Within hybrid DFT (HSE06), monoclinic NpRb5S6 (C2/m, #12) is found to have a theoretical E_g^dir of 1.83 eV, a theoretical E_g^SOC of 1.45 eV and a theoretical E_g^dir (with SOC) of 1.52 eV.

Within hybrid DFT (HSE06), C20H30Cl2MnN8O4 (P-1) is found to have a theoretical E_g^dir of 2.36 eV.